Simulation summary

r²SCAN + spin-orbit coupling + a Boltzmann size-effect model predicts that ZrNi2Al5 (I4/mmm) (averaged over orientations, single crystal with fully diffuse surfaces) (remark: not checked against measurements; its bulk resistivity comes from a calculation that missed its lab check) has a film resistivity ρ at t = 5 nm, T = 295 K of 37.1 μΩ·cm, a film resistivity ρ at t = 10 nm, T = 295 K of 27.1 μΩ·cm, a film resistivity ρ at t = 20 nm, T = 295 K of 21.6 μΩ·cm and a film resistivity ρ at t = 50 nm, T = 295 K of 18.2 μΩ·cm.

r²SCAN + a Boltzmann size-effect model gives tungsten aluminum boride MAB phase ((011) top surface, current along [100], single crystal with fully diffuse surfaces) (remark: not checked against measurements; its bulk resistivity comes from a calculation that missed its lab check) a film resistivity ρ at t = 5 nm, T = 295 K of 23.6 μΩ·cm, a film resistivity ρ at t = 10 nm, T = 295 K of 18.1 μΩ·cm and a film resistivity ρ at t = 20 nm, T = 295 K of 15.0 μΩ·cm.

RPBE + a Boltzmann size-effect model predicts that δ-Ni2Al3 (P-3m1) (averaged over orientations, single crystal with fully diffuse surfaces) (remark: not checked against measurements; its bulk resistivity comes from a calculation that missed its lab check) has a film resistivity ρ at t = 5 nm, T = 295 K of 19.0 μΩ·cm, a film resistivity ρ at t = 10 nm, T = 295 K of 13.0 μΩ·cm, a film resistivity ρ at t = 20 nm, T = 295 K of 9.55 μΩ·cm and a film resistivity ρ at t = 50 nm, T = 295 K of 7.31 μΩ·cm.

r²SCAN + a Boltzmann size-effect model gives LaPd2Si2 (I4/mmm) ((111) top surface, current in that plane and perpendicular to [1-10], single crystal with fully diffuse surfaces) (remark: not checked against measurements; its bulk resistivity comes from a calculation that missed its lab check) a film resistivity ρ at t = 5 nm, T = 295 K of 18.9 μΩ·cm, a film resistivity ρ at t = 10 nm, T = 295 K of 15.3 μΩ·cm and a film resistivity ρ at t = 20 nm, T = 295 K of 13.5 μΩ·cm.